We ran HSE06 ΔSCF on r²SCAN+rVV10 geometries on a surface N atom (bonded to 3 H and Al; donating an H bond to F, donating an H bond to N; 0.1 Å above the adsorbate-free surface's top heavy atom) beside the adsorbed product of the step N-H* + WF6 → N-WF5* + HF on AlN(10-10) with coadsorbed NH<sub>2</sub> and H, one on each first-layer Al and N atom, respectively (1.08 nm⁻² coverage) (remark: its lab check passed, but had no case like this; the product may have lower forms) and found that its core-level N 1s binding energy (from the vacuum level of the adsorbate-free surface, calibrated to one measured line) is 404.18 eV and its core-level N 1s binding-energy shift (relative to the substrate's own line) is 3.24 eV.

We ran r²SCAN+rVV10 on the reaction [C5H7O2]* + MoCp2H2 → H* + [C5H7O2]MoH(C5H5)2* (MoCp2H2 = bis(cyclopentadienyl)dihydridomolybdenum) at a full inhibitor layer of acetylacetone (enol) (bound by Hacac → C5H7O2* + ½ H2; 3.3 per nm²) on Mo (110), bare (surface cell area 1.54 nm²) (remark: not checked against measurements; from a constrained structure, not a true saddle; its electronic state is in doubt) and found that its transition-state energy (relative to the separated reactants) is 5.98 eV and its activation barrier (from the adsorbed state) is 6.58 eV.

We ran rev-vdW-DF2 on an ordered monolayer of the phosphonic acid C18H39O3P (R-PO(OH)2 → RPO3H* + H*, R = octadecyl, H* on a surface anion) on bare rutile SnO2(110) (2.33 molecules/nm², 1 per cell) (remark: sensitive to the slab's thickness; protons moved, so the layer isn't quite the equation's product) and found that its number of gauche bonds in the tails is 0 per cell, its mean number of bonds to the surface is 2 per molecule and its mean bond length from the molecule's O to the surface's Sn is 2.06 Å.

We ran HSE06 ΔSCF on r²SCAN+rVV10 geometries on a C atom (in C3H6O; bonded to O and 2 C, and to Si of the surface) of reacted acetone (inserted into a surface Si-Si bond) on Cl-terminated Si(100)-(2×1) (one Cl per dimer atom) (0.85 nm⁻² coverage) (remark: not checked against measurements; other products may be lower) and found that its core-level C 1s binding-energy shift (relative to C bonded to O and 2 C in gaseous acetone) is -2.61 eV.

We ran r²SCAN with HSE06 band edges on Cl<sub>F</sub> in sellaite (magnesium fluoride) (remark: the host's gap may be too narrow) and found that its transition level above valence band (+1/0) is 1.64 eV and its transition level below conduction band (+1/0) is 7.83 eV.

We ran scalar-relativistic r²SCAN on an isolated pair of neutral K and Te atoms (lowest electronic state found) and found that its energy of the next electron configuration found above the lowest (0.3 Å apart) is 0.58 eV, its energy of the next electron configuration found above the lowest (0.35 Å apart) is 0.82 eV, its energy of the next electron configuration found above the lowest (0.4 Å apart) is 0.10 eV, its energy of the next electron configuration found above the lowest (0.45 Å apart) is 0.59 eV, its energy of the next electron configuration found above the lowest (0.5 Å apart) is 0.78 eV and its energy of the next electron configuration found above the lowest (0.6 Å apart) is 0.38 eV.

When sphalerite-type Ga<sub>0.75</sub>Sc<sub>0.25</sub>N with B occupying 4.17% of the cation sublattice (σ = 0, single SQS configuration, Ga<sub>34</sub>Sc<sub>12</sub>B<sub>2</sub>N<sub>48</sub>) is calculated with r²SCAN+rVV10, the effective coordination number of N is 3.7 and the mean bond length of N is 1.944 Å.

We ran r²SCAN + T-matrix and Boltzmann transport on Sr<sub>C</sub> in 3C-silicon carbide (charge state +4, free-carrier scattering neglected) (remark: this method missed its lab check on dopants that give free carriers; the defect's scattering is probably a little low; rough, as it's largely extrapolated to long waves; rough, as an atom is too loosely held to be harmonic) and found that its lattice thermal conductivity at 300 K (1e21 defects/cm³) is 36.0 W/(m K).

We ran LAK on r²SCAN geometries on an O atom (bonded to 1 In and 2 Zn; to 1 In and 3 Zn without the defect; 2.35 Å from the defect) at interstitial H (charge -1; as a hydroxyl; nearest metals In at 2.6 Å, In at 2.7 Å, In at 2.7 Å, Zn at 2.9 Å and Zn at 3.1 Å) in amorphous In-Zn oxide (In:Zn = 1:1) (remark: such values missed their lab check; a learned potential made the glass; metals trap two of the electrons, and in HSE06 such forms are almost never as stable as charge +1; includes a lasting rearrangement of the glass) and found that its quadrupole coupling C_Q of ¹⁷O is -3.96 MHz.

When the aqueous HF + Si(NH<sub>2</sub>)<sub>3</sub>(N(SiH<sub>3</sub>)<sub>2</sub>) reaction that gives SiF(NH<sub>2</sub>)<sub>3</sub> + SiH<sub>3</sub>(NHSiH<sub>3</sub>) (un-ionized molecules at 1 M in pure water, without explicit solvation) is calculated with DLPNO-CCSD(T)/CBS//B3LYP-D4 plus ωB97M-V/SMD solvation (remark: checked against only a few measurements; the continuum hydrates HF too weakly), the Gibbs energy of reaction at 25 °C is -84.6 kJ/mol.

We ran transition-state theory on r²SCAN+rVV10 on the reaction Si-O + HBr → Si-Br + H-O of one molecule with one Si-O bond in Si<sub>22</sub>C<sub>22</sub>O<sub>33</sub>H<sub>66</sub> supercell representing low-k OSG (SiCOH) with one terminal methyl per Si (at one 1.64 Å bond picked for a low transition state, with the attacked Si bonded to O at 1.62, O at 1.64, O at 1.65 and C at 1.84 Å, and the leaving O to 2 Si at an angle of 127° to the bond) (remark: not checked against measurements; the glass is a bond-switching model; rough, as the saddle's unstable mode wasn't resolved; no tunnelling or back reaction) and found that its log10 of the prefactor in s⁻¹ (including the zero-point term, 25 °C) is 10.6, its log10 of the rate constant in s⁻¹ (once the molecule is beside the bond, 400 °C) is 1.9, its log10 of the rate per bond in s⁻¹ (in equilibrium with the gas at 1 bar, 400 °C) is -1.8, its log10 of the prefactor in s⁻¹ (including the zero-point term, 400 °C) is 11.3, its log10 of the rate constant in s⁻¹ (once the molecule is beside the bond, 900 °C) is 6.2 and its log10 of the rate per bond in s⁻¹ (in equilibrium with the gas at 1 bar, 900 °C) is 1.2.

We ran RPBE ΔSCF on r²SCAN+rVV10 geometries on a surface Ni atom (bonded to H and 4 Si, and to Al of the adsorbate; 0.1 Å above the adsorbate-free surface's top heavy atom) beside reacted AlHMe2 (split into CH4Al (on Ni and Si) and CH3 (on Si)) on clean NiSi(010) (Pnma setting, b the shortest axis) (0.89 nm⁻² coverage) (remark: its lab check passed, but had no case like this; the thin slab distorts; the surface is metastable, as it has a lower form; its calibration, in a metal, may not carry over; other products may be lower) and found that its core-level Ni 2p3/2 binding energy (from the Fermi level, calibrated to one measured line) is 853.43 eV.

We ran HSE06 on r²SCAN+rVV10 geometries on P42/nmc-phase ZrO<sub>2</sub> with 6.25% Ga and 6.25% Sc cation substitution, compensated by vacancies on 3.12% of the O sites (σ = 0, single SQS configuration, Zr<sub>28</sub>Ga<sub>2</sub>Sc<sub>2</sub>O<sub>62</sub>) (remark: the same calculation in r2SCAN+rVV10 missed its lab check; the polar phase is strongly distorted) and found that its energy relative to the polar Pca21 phase is -21.8 meV per formula unit.

When the gas-phase dissociation Ru(CO)2(CNMe)⁻ → Ru(CO)2 + CNMe⁻ (as loosely held pieces) (CNMe: methyl isocyanide) is calculated with ωB97M-V//ωB97X-D3(BJ) (remark: not checked against measurements), the dissociation energy at 0 K is 2.98 eV.

We ran r²SCAN on r²SCAN+rVV10 geometries on a C atom (bonded to 3 H and N; one of 6 alike) of intact adsorbed HfCp(NMe2)3 on dried amorphous SiO2, with strained, exposed Si and 1.4 free OH per nm² (coverage 0.69 per nm²) (remark: one small patch, and a learned potential made the glass; the surface is metastable, as it has a lower form; partly dissociated, with a bond stretched by over 18%) and found that its Bader charge of C (ground state) is 0.36 e, its Bader charge of C (with the core hole, counting its charge) is -0.78 e, its adsorbate's gain of Bader electrons with the core hole (which overstates the charge transfer) is 0.10 and its range of the initial-state C 1s shifts over the like atoms (highest less lowest) is 0.61 eV.

We ran B2GP-PLYP-D3(BJ)//ωB97X-D3(BJ) on the gas-phase dissociation Te2 → Te + Te (parent molecule: ditellurium) (remark: not checked against measurements) and found that its bond dissociation energy at 0 K is 2.44 eV.